DFT results

A neutral vacant aluminum site (VAl) in LaInAl in #62 (24-site supercell) was studied in HSEsol, where its N(E) within ~0.4 eV of E$_{F}$ equals 0.573 states/eV per atom. A neutral Ca vacancy (site 2 of 2) in Sr2Ca2Au in C2/m (30-atom cell, from the pure elements) was studied in vdW-DF-C09 (remark: doubtful: it includes the strain energy of another functional's geometry), where its energy of formation equals 1.61 eV. The (100) surface of Ni2AuZn in I-4m2 (5.6 Å film) was studied in DFT-PBEsol, where its specific surface energy equals 1.88 J m-2. A neutral vacant hafnium site (VHf) (6-fold site) in Hf$_{3}$GeN$_{2}$ in #194 (48-site supercell) was studied in DFT (r2SCAN), where its N(E) within ~0.4 eV of E$_{F}$ equals 0.308 states/eV per atom. Within r2SCAN+rVV10, an isolated sheet of ordered MoSe$_{0.5}$Te$_{1.5}$ in #8 (1-layer-thick film) is found to have a cleaving energy of 0.37 J m-2. The (110) surface plane of TiNb$_{2}$Mo in #225 (film thickness 9.1 Å) was studied in r2SCAN+SOC, where its N(E) within ~0.2 eV of E$_{F}$ equals 1.403 states/eV per atom. Pt4Cu2InGa in I4/mmm was studied in PET-OMat-S (machine-learned potential), where its enthalpy of formation equals -0.40 eV/atom. Within DFT-PBEsol, silver substituting for magnesium (AgMg) in ordered Mg$_{0.5}$Hg$_{0.5}$Te in #156 (substituted fraction x = 1/9) is found to have an energy of substitution of 2.09 eV. A neutral P-on-Ga antisite in GaAlP2 in P21/m (32-atom cell) was studied in DFT (r2SCAN), where its mean radial shift ⟨Δr⟩ of the defect's first neighbours (negative if inward) equals 0.051 Å and its largest displacement magnitude among host-lattice atoms equals 0.403 Å. A (10$\bar{1}$0) thin film of Ni$_{2}$Zn$_{2}$Ge (thickness ≈ 14 Å, indices referred to the ordered cell, Co substituted for the outermost Ni) was studied in hybrid DFT (HSE06), where its theoretical VBM–CBM gap equals 0.00 eV. Within DFT-PBEsol, a Cu2ZnGeS2Se2(010) slab in Pmn21, No. 31 (13.2 Å film) is found to have a valence band maximum below the vacuum level of 4.90 eV. An isolated sheet of TaCo$_{2}$Te$_{3}$ in #11 (2L) was studied in r2SCAN+rVV10, where its cleaving energy equals 0.38 J m-2. The (10-10) surface of LaAg3In2 in P63/mmc (12.4 Å film) was studied in DFT (r2SCAN), where its specific surface energy equals 0.87 J m-2. The (110) surface plane of AuSnSb$_{2}$ in #122 (film thickness 4.5 Å) was studied in hybrid DFT (HSE06) (remark: doubtful: it includes the strain energy of another functional's geometry), where its specific surface energy equals 0.43 J m-2. Phosphorus substituting for nitrogen (PN) (site 1 of 6) in Hf$_{3}$Zr$_{2}$TaN$_{6}$ in #156 (16.7% P doping) was studied in r2SCAN+rVV10, where its N(E) within ~0.4 eV of E$_{F}$ equals 0.300 states/eV per atom. Sodium substituting for tantalum (NaTa) in A15 Ta$_{3}$Au (substituted fraction x = 1/24) was studied in DFT (r2SCAN), where its lattice parameter a equals 5.212 Å, its average of the 14 shortest interatomic distances from the doping site equals 3.046 Å and its atomic volume change ΔΩ/Ω$_{0}$ equals 0.096 %.